Calculated properties

[Ru(C2H3N3)2(OH)(H2O)3]²⁺(aq), octahedral, doublet, ligand bound by 2 ring N, protonated at ring N ×2; ligand, in any protonation state: 1,2,4-triazole by B3LYP-D4/C-PCM with no outer waters → O–H distance for the bond involving the most positive hydrogen atom 0.973 Å, vibrational ZPE 565.5 kJ/mol, CN_Ru 6